compound	space group	functional	remark	result
tetragonal Ti4AuIn3	P4/mmm, no. 123	SevenNet-l3i5 (machine-learned potential)	-	elastic modulus C44 42.89 GPa; Poisson's ratio (Hill) 0.376; isotropic aggregate VP 4.219 km/s; transverse acoustic velocity vT in polycrystalline form 1.879 km/s; elastic Debye temperature θD 237.2 K
trigonal CdHgZnTe3	P3m1, no. 156	Stillinger-Weber (force field)	-	elastic modulus C44 15.19 GPa; Poisson's ratio (Hill) 0.327; isotropic aggregate VP 3.274 km/s; transverse acoustic velocity vT in polycrystalline form 1.659 km/s; elastic Debye temperature θD 174.6 K
tetragonal Na2AgAsSe4	I-4, no. 82	DFT-PBEsol	-	elastic modulus C44 7.91 GPa
tetragonal Ti2MoAu	P4/mmm, no. 123	PET-OMAD-S (machine-learned potential)	-	elastic modulus C44 47.16 GPa; Poisson's ratio (Hill) 0.356; isotropic aggregate VP 4.700 km/s; transverse acoustic velocity vT in polycrystalline form 2.224 km/s; elastic Debye temperature θD 296.8 K
trigonal Li2ZrP2	P-3m1, no. 164	PET-OMat-S (machine-learned potential)	-	elastic modulus C44 47.08 GPa; Poisson's ratio (Hill) 0.219; isotropic aggregate VP 6.269 km/s; transverse acoustic velocity vT in polycrystalline form 3.760 km/s; elastic Debye temperature θD 480.8 K
hexagonal ScTi2B6	P6/mmm, no. 191	PET-OMat-S (machine-learned potential)	-	elastic modulus C44 234.9 GPa; Poisson's ratio (Hill) 0.108; isotropic aggregate VP 11.20 km/s; transverse acoustic velocity vT in polycrystalline form 7.425 km/s; elastic Debye temperature θD 1162 K
rhombohedral Sr2PtNi3	R-3m, no. 166	MACE-MPA-0 (machine-learned potential)	-	elastic modulus C44 36.14 GPa; Poisson's ratio (Hill) 0.312; isotropic aggregate VP 4.027 km/s; transverse acoustic velocity vT in polycrystalline form 2.106 km/s; elastic Debye temperature θD 267.8 K
trigonal ScInAl2O6	P-3m1, no. 164	MACE-MPA-0 (machine-learned potential)	-	elastic modulus C44 125.4 GPa; Poisson's ratio (Hill) 0.283; isotropic aggregate VP 8.159 km/s; transverse acoustic velocity vT in polycrystalline form 4.487 km/s; elastic Debye temperature θD 670.8 K
cubic CaRuPdIn	F-43m, no. 216	DFT-HSE06	-	elastic modulus C44 57.86 GPa; Poisson's ratio (Hill) 0.298; isotropic aggregate VP 4.605 km/s; transverse acoustic velocity vT in polycrystalline form 2.472 km/s; elastic Debye temperature θD 312.9 K
trigonal HgMg3STe3	P3m1, no. 156	MACE-MPA-0 (machine-learned potential)	-	elastic modulus C44 12.27 GPa; Poisson's ratio (Hill) 0.337; isotropic aggregate VP 3.509 km/s; transverse acoustic velocity vT in polycrystalline form 1.739 km/s; elastic Debye temperature θD 182.7 K
ScZrAu6	P4/mmm	PET-OMat-S (machine-learned potential)	-	elastic modulus C44 5.89 GPa; Poisson's ratio (Hill) 0.451; isotropic aggregate VP 2.931 km/s; transverse acoustic velocity vT in polycrystalline form 0.875 km/s; elastic Debye temperature θD 111.5 K
rhombohedral Ge4SSeTe2	R-3m, no. 166	PET-MAD-S 1.6 (machine-learned potential)	-	elastic modulus C44 52.30 GPa; Poisson's ratio (Hill) 0.230; isotropic aggregate VP 4.282 km/s; transverse acoustic velocity vT in polycrystalline form 2.535 km/s; elastic Debye temperature θD 290.4 K
hexagonal ScAl3O6	P-6m2, no. 187	SevenNet-l3i5 (machine-learned potential)	-	elastic modulus C44 77.79 GPa; Poisson's ratio (Hill) 0.406; isotropic aggregate VP 8.480 km/s; transverse acoustic velocity vT in polycrystalline form 3.373 km/s; elastic Debye temperature θD 521.1 K
Ti3Ni2Au3	P-62m	EAM (force field)	doubtful: it relaxed to a cell whose proportions differ from the given one's by over 8%	elastic modulus C44 45.08 GPa; Poisson's ratio (Hill) 0.373; isotropic aggregate VP 3.947 km/s; transverse acoustic velocity vT in polycrystalline form 1.778 km/s; elastic Debye temperature θD 235.7 K
tetragonal CaTaNO2	P4mm, no. 99	DFT-PBEsol	-	elastic modulus C44 60.32 GPa; Poisson's ratio (Hill) 0.296; isotropic aggregate VP 5.472 km/s; transverse acoustic velocity vT in polycrystalline form 2.946 km/s; elastic Debye temperature θD 416.6 K
rhombohedral SrMgCu2	R-3m, no. 166	MACE-MPA-0 (machine-learned potential)	-	elastic modulus C44 14.63 GPa; Poisson's ratio (Hill) 0.284; isotropic aggregate VP 3.715 km/s; transverse acoustic velocity vT in polycrystalline form 2.041 km/s; elastic Debye temperature θD 235.8 K
tetragonal HfAlC2	P4/mmm, no. 123	PET-MAD-S 1.6 (machine-learned potential)	-	elastic modulus C44 141.1 GPa; Poisson's ratio (Hill) 0.256; isotropic aggregate VP 7.069 km/s; transverse acoustic velocity vT in polycrystalline form 4.046 km/s; elastic Debye temperature θD 598.4 K
HfTa2O7	Pa-3	DFT-PBEsol	-	elastic modulus C44 24.85 GPa; Poisson's ratio (Hill) 0.278; isotropic aggregate VP 4.126 km/s; transverse acoustic velocity vT in polycrystalline form 2.288 km/s; elastic Debye temperature θD 281.8 K
hexagonal Zr4SiC2Sb	P-6m2, no. 187	MACE-MPA-0 (machine-learned potential)	-	elastic modulus C44 96.99 GPa; Poisson's ratio (Hill) 0.273; isotropic aggregate VP 6.307 km/s; transverse acoustic velocity vT in polycrystalline form 3.525 km/s; elastic Debye temperature θD 454.0 K
InGa4Bi5	I-4m2	SevenNet-l3i5 (machine-learned potential)	-	elastic modulus C44 14.13 GPa; Poisson's ratio (Hill) 0.354; isotropic aggregate VP 2.718 km/s; transverse acoustic velocity vT in polycrystalline form 1.293 km/s; elastic Debye temperature θD 132.7 K
tetragonal CuNiSn	P4/nmm, no. 129	MACE-MPA-0 (machine-learned potential)	-	elastic modulus C44 14.20 GPa; Poisson's ratio (Hill) 0.386; isotropic aggregate VP 3.919 km/s; transverse acoustic velocity vT in polycrystalline form 1.691 km/s; elastic Debye temperature θD 227.7 K
hexagonal PbO	P6_3/mmc, no. 194	DFT-PBEsol	-	elastic modulus C44 28.15 GPa; Poisson's ratio (Hill) 0.338; isotropic aggregate VP 3.657 km/s; transverse acoustic velocity vT in polycrystalline form 1.811 km/s; elastic Debye temperature θD 233.3 K
hexagonal Cu3C	P6_322, no. 182	MACE-MPA-0 (machine-learned potential)	-	elastic modulus C44 43.26 GPa; Poisson's ratio (Hill) 0.370; isotropic aggregate VP 4.782 km/s; transverse acoustic velocity vT in polycrystalline form 2.172 km/s; elastic Debye temperature θD 326.2 K
CuGePAs	R3m	PET-OMat-S (machine-learned potential)	-	elastic modulus C44 24.18 GPa; Poisson's ratio (Hill) 0.340; isotropic aggregate VP 4.627 km/s; transverse acoustic velocity vT in polycrystalline form 2.277 km/s; elastic Debye temperature θD 278.1 K
tetragonal TiMoCu	P4/nmm, no. 129	PET-OMat-S (machine-learned potential)	-	elastic modulus C44 74.07 GPa; Poisson's ratio (Hill) 0.302; isotropic aggregate VP 5.843 km/s; transverse acoustic velocity vT in polycrystalline form 3.114 km/s; elastic Debye temperature θD 423.2 K
rhombohedral RbNaO	R-3m, no. 166	PET-OMat-S (machine-learned potential)	-	elastic modulus C44 4.60 GPa; Poisson's ratio (Hill) 0.282
rhombohedral In4Al3P6As	R3m, no. 160	PET-OMAD-S (machine-learned potential)	-	elastic modulus C44 28.92 GPa; Poisson's ratio (Hill) 0.293; theoretical Vickers hardness (Hv, empirical model) 5.069 GPa; isotropic aggregate VP 5.338 km/s; transverse acoustic velocity vT in polycrystalline form 2.886 km/s; elastic Debye temperature θD 334.4 K
tetragonal YZnIn2	P4/mmm, no. 123	PET-OMat-S (machine-learned potential)	-	elastic modulus C44 32.85 GPa; Poisson's ratio (Hill) 0.273; isotropic aggregate VP 3.629 km/s; transverse acoustic velocity vT in polycrystalline form 2.029 km/s; elastic Debye temperature θD 236.9 K
tetragonal Al4In3Ga	P4/mmm, no. 123	PET-OMat-S (machine-learned potential)	doubtful: it relaxed to a cell whose proportions differ from the given one's by over 8%	elastic modulus C44 5.69 GPa; Poisson's ratio (Hill) 0.442; isotropic aggregate VP 3.390 km/s; transverse acoustic velocity vT in polycrystalline form 1.093 km/s; elastic Debye temperature θD 134.4 K
tetragonal ZnCu4S4Te	I-4, no. 82	MACE-MPA-0 (machine-learned potential)	-	elastic modulus C44 27.63 GPa; Poisson's ratio (Hill) 0.387; isotropic aggregate VP 4.342 km/s; transverse acoustic velocity vT in polycrystalline form 1.867 km/s; elastic Debye temperature θD 232.4 K
rhombohedral YInSTe	R3m, no. 160	PET-MAD-S 1.6 (machine-learned potential)	-	elastic modulus C44 14.64 GPa; Poisson's ratio (Hill) 0.301; isotropic aggregate VP 3.423 km/s; transverse acoustic velocity vT in polycrystalline form 1.825 km/s; elastic Debye temperature θD 194.8 K
rhombohedral Cs2FCl	R-3m, no. 166	SevenNet-0 (machine-learned potential)	-	elastic modulus C44 8.32 GPa; Poisson's ratio (Hill) 0.320; isotropic aggregate VP 2.635 km/s; transverse acoustic velocity vT in polycrystalline form 1.357 km/s; elastic Debye temperature θD 137.6 K